Simulation summary

compound & space group & case & method & remark & result \\
\hline
gaseous SiH3Et & - & name: ethylsilane & binary-encounter-Bethe (BEB) theory on Hartree-Fock orbitals with an ωB97M-V threshold & not checked against measurements & total electron ionization (EI) cross-section maximum 9.83 Å²; electron impact energy at maximum σ$_{ion}$ 68 eV \\
the reaction MoBr2* → MoBr* + Br* on Mo(111) & - & - & optB88-vdW//rev-vdW-DF2 & this method puts whole depositions too far uphill & ΔE of reaction with adsorbates at infinite separation -0.14 eV \\
4H-carborundum & - & complex of a Ge-on-Si substitution and an O-on-C substitution (Ge$_{Si}$–O$_{C}$), 4H polytype, charge +2, C3v symmetry, atom: the defect's O, with 3 Si and 1 Ge as neighbours & PBEsol at r2SCAN's lattice & - & Einstein wavenumber ν̃_E in the stiffest direction with the remaining atoms held fixed 407 cm-1 \\
fluorinated wurtzite ZnO(10-10) with 11.9 F/nm² & - & reaction Zn(dmae)* + F* + Hdmae(g) → Zn(dmae)2* + HF(g) (dmae = 2-dimethylaminoethoxide) at a top Zn atom (originally bonded to 4 F and 1 O), surface unit cell of 1.34 nm² & rev-vdW-DF2//r2SCAN+rVV10 & not checked against measurements; the surface is metastable, as it has a lower form & reaction energy of ligand uptake -0.19 eV \\
gaseous HNMe2 & - & name: dimethylamine & ωB97M-V//ωB97X-D3(BJ) & - & vertical ionisation energy (VIE) 8.93 eV; adiabatic ionization energy (AIE) 8.19 eV \\
an extra Ru atom in amorphous Y2Si2O7 & - & charge +1, Fermi level at mid-gap, mean over cells' lowest sites & r2SCAN+rVV10 on r2SCAN geometries & not checked against measurements; a learned potential made the glass & E$_{sol}$ vs. bulk Ru 3.21 eV; solution energy with a gas-phase Ru atom as reference -3.46 eV \\
amorphous In-Ga-Zn-O (In:Ga:Zn = 1:1:2) & - & Zn atom (bonded to 5 O at 2.05 to 2.31 Å), quenched, defect-free, sample ID 5 & r2SCAN with semicore states & such values missed their lab check; a learned potential made the glass & ⁶⁷Zn C_Q -16.0 MHz \\
single Fe atom on freestanding 1T-TiS$_{2}$ monolayer with two S vacancies at nearest sites on opposite faces & - & at the first-order saddle point of the penetration path & r2SCAN+rVV10 & - & distortion energy of the sheet 0.39 eV \\
α-quartz silicon dioxide & P3$_{2}$21, no. 154 & complex of an As-on-Si substitution and a N-on-O substitution (As$_{Si}$–N$_{O}$), charge +1, spin 1/2, about C1 symmetry, nucleus: O with 1 Si at 1.67 Å and 1 As at 1.68 Å, 2.78 Å from the atom with the most spin & DD-PBE0 on HSE06 geometries & - & ¹⁷O A$_{iso}$ -1.91 MHz; ¹⁷O anisotropic HFCC A$_{aniso}$ (A∥ = A$_{iso}$ + 2A_aniso) -3.35 MHz; quadrupolar coupling constant χ of oxygen-17 -9.05 MHz; ∫(ρ↑ − ρ↓) dV over the atom's Voronoi cell 0.014 electrons \\
a-InGaZnO$_{4}$ at a low density of 4.75 g/cm³ & - & O atom (neighbours Ga at 1.88 Å (which has 4 O), In at 2.03 Å (5 O), In at 2.11 Å (3 O); 3.15 Å from the defect) at an O vacancy (charge 0; the missing O was bonded to 1 In and 2 Ga; nearest metals In at 1.6 Å, Ga at 1.6 Å, Ga at 2.5 Å, Ga at 3.3 Å and Ga at 3.6 Å) & LAK on r2SCAN geometries & such values missed their lab check; a learned potential made the glass; includes a lasting rearrangement of the glass & ¹⁷O quadrupole coupling constant (C_Q) 4.38 MHz; η$_{Q}$ 0.40 \\
Ru (ruthenium metal) & P6$_{3}$/mmc, no. 194 & - & RPBE on rescaled r2SCAN geometries & not checked against measurements & area-normalised bulk conductance in the ballistic limit ([0001] direction, 300 K) 1.65 ×10¹⁵ S/m² \\
a shorted capacitor of wurtzite Al0.67Sc0.33N (0001) between Al(111) electrodes & - & 8 cation planes thick, ordered alloy with zigzag chains of the rarer cation, fcc Al strained to fit the film, abrupt single-domain model, with 1/3 N added for each outermost cation at its top interface, polarized toward the top interface & LDA on r2SCAN+rVV10 geometries & not checked against measurements; an electrode reconstructed; an electrode reconstructed in the reference capacitor; includes any change in the interface's reconstruction & energy change on adding nitrogen to the stoichiometric interface from N$_{2}$ at 0 K, no correction applied -2.75 eV per N added \\
AlSb & F-43m & interstitial Zn & DD-RSH-CAM & a lower state may be missing; this method missed its lab check on levels & zero-phonon transition energy for electron capture by the q = +1 defect 1.05 eV; relaxation energy for electron capture in charge state +1 0.07 eV; peak photon energy emitted if electron capture by the +1 charge state is radiative 0.98 eV; emission FWHM at room temperature for electron capture in charge state +1 0.14 eV \\
pristine W(110) & - & reaction HfCp2Me2 → Hf(C5H5)2Me* + Me* (HfCp2Me2 = bis(cyclopentadienyl)dimethylhafnium) at a full inhibitor layer of pyridine (bound by pyridine → C5H4N* + ½ H2; 4.7 per nm²), 1.48 nm² surface unit cell & rev-vdW-DF2//r2SCAN+rVV10 & not checked against measurements; a higher saddle may lie on the way; the reference layer relaxed to a lower form & ΔE‡ relative to the separated reactants 2.80 eV; activation energy from the adsorbed state 3.38 eV; transition-state energy difference between the inhibited and uninhibited surfaces (inhibited − uninhibited, each at its best site) 4.68 eV \\
amorphous HfO$_{2}$ at zero adsorbate coverage & - & reaction Hf* + WCl6(g) → [1 W in Hf's place, with 2 Cl adsorbed]* + HfCl4(g) at a top Hf atom (originally bonded to 5 O), surface unit cell of 1.19 nm² & HSE06-D3(BJ)//r2SCAN+rVV10 & not checked against measurements; one patch of a glass that a learned potential made & energy of reaction for the conversion -3.66 eV \\
the gas-phase reaction Mo(OMe)5 → Mo(OMe)4 + OMe & - & - & ωB97M(2)//PBE0-D3(BJ) & not checked against measurements; a ground state's spin is unsure & bond dissociation energy at 298 K (as an enthalpy) 305.0 kJ/mol \\
amorphous In-Ga-Zn-O (In:Ga:Zn = 3:2:1) & - & O atom (bonded to 2 In and 2 Ga at 2.04 to 2.20 Å), quenched, defect-free, sample ID 2 & HSE06 on r2SCAN geometries & such values missed their lab check; a learned potential made the glass & ¹⁷O quadrupole coupling constant (C_Q) -2.56 MHz \\
bare Rh(111) surface & - & Cl atom (bonded to 3 Rh of the surface) of reacted ClF3 (split into Cl (on Rh) and 3 × F (on Rh)), surface concentration Γ = 1.01 nm⁻² & r2SCAN ΔSCF on r2SCAN+rVV10 geometries & not checked against measurements; other products may be lower & Cl 2p3/2 chemical shift from chlorine bonded to 3 F in the free ClF$_{3}$ molecule, vacuum-referenced by adding the adsorbate-free surface's work function -9.08 eV; Cl 2p3/2 BE shift due to initial-state effects, relative to Cl with bonds to 3 F in ClF$_{3}$ vapor, with the adsorbate-free surface's WF added -4.82 eV; final-state (FS) term of the Cl 2p3/2 CLS (ref. Cl bound to 3 F in ClF$_{3}$ gas, adsorbate-free surface WF added) -4.26 eV \\
amorphous Ta$_{2}$O$_{5}$ film surface with an areal OH density of 4.7/nm² & - & reaction O-H* + Hf(NMe2)4 → O-Hf(NMe2)3* + HNMe2 (Hf(NMe2)4 = tetrakis(dimethylamido)hafnium) at a full inhibitor layer of butylphosphonic acid (bound by BuPO3H2 + OH* → PC4H10O3* + H2O; 4.7 per nm²), less one molecule per cell,, 1.27 nm² supercell, gas pressure 10 Pa & transition-state theory on r2SCAN+rVV10 & not checked against measurements; a lower path may exist; from a constrained structure, not a true saddle; one patch of a glass that a learned potential made; the reference layer relaxed to a lower form; the slab has a lower form; with estimated vibrations & log10 of the forward prefactor in s⁻¹ at 250 °C, with the adsorbed state as the initial state 10.7; log10 of the first-order rate constant for reaction of the adsorbed species, in s⁻¹, at 250 °C -34.2 \\
bimolecular gas-phase exchange WOCl$_{4}$ + AlI$_{3}$ → WOCl$_{3}$I + AlClI$_{2}$ & - & - & r2SCAN-D4 on a saddle from the learned potential OrbMol-v2 & not checked against measurements; DFT didn't confirm this saddle & singlet transition-state energy without ZPE relative to the free reactants -12.1 kJ/mol \\
Si$_{46}$N$_{32}$C$_{26}$H$_{28}$ model of a-SiCN:H at 21 at% H & - & reaction Si-C + NH3 → Si-NH2 + H-C of one molecule with one Si-C bond, at one 1.92 Å bond picked for a low transition state, with the attacked Si bonded to 1 H, 1 N and 2 C, and the leaving C to 1 H and 3 Si at angles of 97°, 112° and 133° to the bond & r2SCAN+rVV10 & not checked against measurements; the glass is a bond-switching model; this glass's gap and easiest reactions may be those of defects & pre-reactive complex energy relative to the separated reactants (free molecule and empty glass) -0.51 eV \\
B1-phase AlN with Er occupying 50% of cation sites & - & zero external stress, random alloy modelled by one Al$_{24}$Er$_{24}$N$_{48}$ SQS & DFT-PBEsol & the same calculation in r2SCAN+rVV10 missed its lab check & total energy relative to the wurtzite structure 146.1 meV per formula unit \\
Sn-substituted Pca2₁ HfO$_{2}$, 18.8% of cation sites & - & zero external stress, random alloy modelled by one Hf$_{26}$Sn$_{6}$O$_{64}$ SQS & DFT-HSE06 & not checked against measurements & lattice parameter a 5.329 Å; lattice parameter b 5.016 Å; lattice constant c 5.083 Å \\
perovskite modification of BaTiO$_{3}$ & - & (001) film at -1% biaxial strain, space group Cm, pseudocubic axes a ≤ b, single domain at 0 K and fixed strain & DFT-PBEsol & the same calculation in r2SCAN+rVV10 missed its lab check; functionals give different space groups; the cell is polar, so this may be a frozen ferroelectric's response & mean static dielectric constant ε$_{0}$ 107; total (electronic + ionic) out-of-plane dielectric constant 32.1; static κ along the a axis 143; static dielectric constant along b 145; static dielectric constant along c 32.0 \\
3-atom W cluster on bare CoSi$_{2}$(111), ending in a Si-Co-Si trilayer & - & prior to any reaction with the substrate & RPBE & the same calculation in r2SCAN+rVV10 missed its lab check; rests on an intact structure that is metastable against reacting with the surface & energy of the heaped or upright form less the flat-lying form 3.75 eV \\
gas-phase reaction SiCl3(CH2CH2CH3) + HOSiH2OSiH2OH → SiCl2(CH2CH2CH3)(OSiH2OSiH2OH) + HCl & - & second reactant: a molecular model of a pair of neighbouring silanols; surface modeled: silica & ωB97X-D3(BJ) & - & r_Si–O (new bond in product 1) 1.62 Å; Mayer bond order (MBO) of the newly formed Si–O bond in the first product 1.22; r_H–O (new bond in product 1) 0.96 Å; Mayer bond order (MBO) of the newly formed H–O bond in the first product 0.92; Hirshfeld atomic charge of the silicon at the reaction centre in the first product 0.44 e; length of the new hydrogen–chlorine bond in the second reaction product 1.28 Å \\
Ti & P63/mmc & C trapped at a vacancy, C next to 6 Ti & DFT-r2SCAN & - & Bader charge on C -2.22 e; carbon atomic volume V from Bader partitioning 13.7 Å³ \\
interstitial O in amorphous In-Ga oxide (In:Ga = 1:2) & - & at a site where it rests at charge 0 as a peroxide ion, with O bonded to Ga at 1.95 Å, In at 2.25 Å, and O bonded to Ga at 1.97 Å, In at 2.30 Å, Fermi level at the conduction band minimum, against ½O2 & HISS & a learned potential made the glass; not checked against measurements, and a related check on crystals missed; one site in one model; includes a lasting rearrangement of the glass & E^f (q = -2) -2.33 eV \\
(10-14) NiCl$_{2}$ surface & - & reaction Ni* + Cl* + Hdmae(g) → Ni(dmae)* + HCl(g) (dmae = 2-dimethylaminoethoxide) at a top Ni atom (originally bonded to 5 Cl), surface unit cell of 1.44 nm² & r2SCAN+rVV10 & not checked against measurements & reaction energy of ligand uptake -0.74 eV \\
an isolated pair of neutral Ni and Ag atoms & - & lowest electronic state found, classical scattering by the repulsive part of the potential, by centre-of-mass energy & scalar-relativistic PBE0 & not checked against measurements & momentum-transfer cross section at 100 eV 4.15 Å²; momentum-transfer cross section at 300 eV 2.60 Å²; momentum-transfer cross section at 1000 eV 1.42 Å²; momentum-transfer cross section at 3000 eV 0.776 Å² \\
gas-phase reaction CH2CHI → C2H2 + HI & - & - & rev-vdW-DF2//PBE0-D3(BJ) & the same calculation in ωB97M-V missed its lab check on main-group barriers & activation enthalpy at 298 K (one step) 236.2 kJ/mol \\
Si(100)-(2×1), with one H on each dimer atom & - & Ge2H6 adsorbed, 1.18 nm² cell & ωB97M-V//r2SCAN+rVV10 & not checked against measurements & E$_{ads}$ of the molecule (negative = bound) -0.50 eV \\